Computed values

According to r²SCAN with HSE06's shift, melt-quenched amorphous lanthanum silicon oxynitride (Si/(La+Si) = 0.12, N/(N+O) = 0.22) (remark: a learned potential made the glass) has a calculated optical band gap Eg from the Tauc plot of 3.34 eV and a RI at 633 nm of 2.192.
At the r2SCAN level, amorphous Ta70La30 oxide (remark: a learned potential made the glass) shows a DC dielectric constant of 20.7.
According to r²SCAN with HSE06's shift, melt-quenched amorphous S-As (30 at.% As, balance S) (remark: a learned potential made the glass) has a RI at 1550 nm of 2.321.
At the r2SCAN level, amorphous In44Ga28Sn15Si13 oxide (remark: a learned potential made the glass) shows a DC dielectric constant of 12.3.
At the r²SCAN with HSE06's shift level, amorphous Hf62Zr33La5 oxide (remark: a learned potential made the glass) shows a calculated optical band gap Eg from the Tauc plot of 5.18 eV and a RI at 633 nm of 2.134.
At the r²SCAN+rVV10 level, melt-quenched amorphous Zn₀.₃₆In₀.₃₁Ga₀.₂₂Si₀.₁₁O₁.₃₈ (remark: a learned potential made the glass) shows a volumetric mass density of 5.601 g/cm3, a Young's modulus of 94.4 GPa, an average coordination number of the cations of 4.71, a bond length averaged over all bonds of 1.997 Å and a per-atom formation energy of -1.93 eV per atom.
According to r²SCAN+rVV10, melt-quenched amorphous aluminum calcium silicon oxynitride (Ca/(Al+Ca+Si) = 0.34, Si/(Al+Ca+Si) = 0.32, N/(N+O) = 0.31) (remark: a learned potential made the glass) has a volumetric mass density of 2.895 g/cm3, a Young's modulus of 112 GPa, an average coordination number of the cations of 4.64, a bond length averaged over all bonds of 2.031 Å and a per-atom formation energy of -2.59 eV per atom.
According to r²SCAN+rVV10, melt-quenched amorphous zirconium lanthanum aluminum silicon oxynitride (La/(Zr+La+Al+Si) = 0.16, Al/(Zr+La+Al+Si) = 0.12, Si/(Zr+La+Al+Si) = 0.08, N/(N+O) = 0.45) (remark: a learned potential made the glass) has a volumetric mass density of 5.299 g/cm3, a Young's modulus of 134 GPa, an average coordination number of the cations of 5.66, a bond length averaged over all bonds of 2.174 Å and a per-atom formation energy of -2.64 eV per atom.
At the r2SCAN level, amorphous Si50Ba25P25 oxide (remark: a learned potential made the glass) shows a DC dielectric constant of 7.01.
At the r²SCAN+D3 level, melt-quenched amorphous Ge₀.₁₈As₀.₄₁Se₀.₄₁ (remark: a learned potential made the glass) shows a ΔE_form of -0.0401 eV per atom.
According to r²SCAN with HSE06's shift, amorphous Sb22Ge14Se64 (remark: a learned potential made the glass; this method failed a lab check: Tauc gap, between like materials) has a calculated optical band gap Eg from the Tauc plot of 1.65 eV.
According to r²SCAN with HSE06's shift, amorphous Zr58Ba25Nb17 oxide (remark: a learned potential made the glass) has a calculated optical band gap Eg from the Tauc plot of 4.85 eV and a RI at 633 nm of 2.040.